DFT results

formula & space group & case & method & result \\
\hline
ordered Sn0.2Ge0.6Si0.2 & P1, no. 1 & - & DFT (PBEsol) & DOS near E_F (about ±0.4 eV) 0.080 states/eV per atom \\
Hf2Si (hafnium silicide) & I4/mcm, no. 140 & Si-site Au, 1/8 substitution & hybrid DFT (HSE06) & DOS near E_F (about ±0.4 eV) 0.454 states/eV per atom \\
TaFe4Zn & F-43m & neutral Ta vacancy, 24-atom cell & r2SCAN+rVV10 & DOS near E_F (about ±0.4 eV) 0.663 states/eV per atom; spin polarization around the Fermi energy -18.73 %; net spin magnetisation per cell 32.41 Bohr magnetons; largest local magnetic moment (spin contribution) 2.373 Bohr magnetons \\
intermetallic Ir2Rh7 & P-31m, no. 162 & Ir-site Fe, 1/6 substitution & DFT (PBEsol) & DOS near E_F (about ±0.4 eV) 1.233 states/eV per atom; spin polarization around the Fermi energy 4.74 %; net spin magnetisation per cell 1.83 Bohr magnetons; largest local magnetic moment (spin contribution) 2.494 Bohr magnetons \\
intermetallic RhSn & P-3m1, no. 164 & Rh-site Cu, 1/18 substitution & hybrid DFT (HSE06) & DOS near E_F (about ±0.4 eV) 0.325 states/eV per atom \\
intermetallic Ti9Ta2Pd16 & Fmm2, no. 42 & distant dopant pair & DFT (r2SCAN) & DOS near E_F (about ±0.4 eV) 0.751 states/eV per atom; defect–defect interaction energy (negative if attractive) 0.138 eV \\
Sc4RhPd2In & R-3m & neutral In-on-Pd antisite, 32-atom cell & DFT (r2SCAN) & DOS near E_F (about ±0.4 eV) 0.594 states/eV per atom \\
Cu3PSe4 & P-43m, no. 215 & neutral Se-on-P antisite, simulation box of 32 atoms & OFR2 & DOS near E_F (about ±0.4 eV) 0.418 states/eV per atom \\